Calculated properties

Task: estimate the transition-state theory on HSE06-D3(BJ)//r²SCAN+rVV10 result for the reaction C4H9S* → C4H8 + S* + H* at a full inhibitor layer of butanethiol (bound by BuSH → C4H9S* + H*; 0.8 per nm²) on adsorbate-free amorphous HfO2 (1.19 nm² of surface per supercell) (remark: r2SCAN+rVV10 missed its lab check on layers' densities and losses; one patch of a glass that a learned potential made).
Answer: Arrhenius Ea of the forward reaction at 250 °C 2.53 eV, base-10 logarithm of the forward rate constant in s⁻¹ at 250 °C -10.9, decadic logarithm of the reverse reaction rate constant, k in s⁻¹, at 250 °C -5.6, kB T² d ln k_des/dT for the gaseous product at 250 °C 0.58 eV and decadic logarithm of the rate constant for release of the gaseous product from the surface in s⁻¹ at 250 °C 10.8